- MnFeCo2P2 in Pmn21: DFT (PBE) theoretical band gap 0.00 eV
- GaN, thin (10-10)-oriented layer, ca. 14 Å thick: HSE06@PBE theoretical band gap 2.90 eV
- TiWAl4 in Amm2, (010) surface plane, 5.8 Å slab: r2SCAN+SOC theoretical band gap 0.00 eV
- BaCaHfTiO6 in I-4: PBE+U theoretical band gap 3.22 eV
- Gd3Sc4InO12 in P3m1: B3LYP theoretical band gap 3.67 eV
- CdZn2Te3 in P3m1, (11-20) surface, 6.5 Å film: PBE0@PBE theoretical band gap 2.89 eV
- Pb2ZrSnO6 in Pmm2: WC theoretical band gap 2.27 eV
- PbSi5C6 in P31m, (10-10) surface, 4.8 Å film: DFT (PBEsol) (remark: doubtful: the gap is so narrow that the bands may be crossed or inverted) theoretical band gap 0.10 eV
- NiCuAl2 in P4/mmm, (110) surface plane, 4.1 Å slab: optB86b-vdW theoretical band gap 0.00 eV
- Al3PAs2 in Imm2: HSE06@PBE theoretical band gap 2.13 eV
- NbW2S6 in Cm, sheet, 1 layer: rev-vdW-DF2 theoretical band gap 0.00 eV
- BaGa2As2 in P21/c, (010) surface plane, 19.7 Å slab: DFT (PBEsol) theoretical band gap 0.86 eV
- VFe in Pm-3m: DFT (PBE) theoretical band gap 0.00 eV
- SnGeSiN4 in P21/m, (010) surface plane, 7.8 Å slab: DFT (PBE) theoretical band gap 0.30 eV
- ordered InP0.5Sb0.5 in R3m, (11-20) surface plane, 4.4 Å slab: DFT (PBE) theoretical band gap 1.45 eV
- CsRbSnI2Br4 in I-4m2: HSE06 hybrid DFT theoretical band gap 1.57 eV
- Pd2Au3CuSbSi3 in Pm: LAK theoretical band gap 0.00 eV
- PtCu4 in Immm, (001) surface plane, 19.5 Å slab: DFT (PBE) theoretical band gap 0.00 eV
- ZrO2 in P42/nmc, (101) surface, 8.8 Å film: HSE06 hybrid DFT theoretical band gap 5.31 eV; vs expt.: bulk ZrO2 (tetragonal, P42/nmc): band gap = 5.8 eV
- ordered Ta0.5Nb0.5P in Imm2, (100) surface plane, 6.7 Å slab: DFT (PBE) theoretical band gap 0.00 eV
- ZnO, thin (100)-oriented layer, thickness ≈ 11 Å, Mg substituted for the outermost Zn: HSEsol theoretical band gap 2.97 eV
- BaSrTi2O6 in Fm-3m: GW (G₀W₀@PBE) theoretical band gap 3.37 eV; vs expt.: Ba0.5Sr0.5TiO3 (alloy, Pm-3m): optical gap = 3.2 eV (film, spin-coated at 8000 rpm on Si(100), annealed 850 C, reflectance Tauc plot)
- VMoNi4 in C2/m, (110) surface, 9.8 Å film: DFT (PBE) theoretical band gap 0.00 eV
- ordered GaSe0.5S0.5 in P3m1, two-dimensional structure, layer count 1: GLLB-SC theoretical band gap 3.61 eV